Computed values

| crystal | case | theory | remark | mean Mo-Cl bond length [Å] | shortest intermolecular Cl-Cl contact [Å] | shortest intermolecular Mo-Cl contact [Å] |
|---|---|---|---|---|---|---|
| solid-state Mo2Cl10 | molecular solid, C2/m, 3 f.u. per primitive cell | rev-vdW-DF2 | the crystal's electronic state is unsure | 2.353 | 3.48 | 4.21 |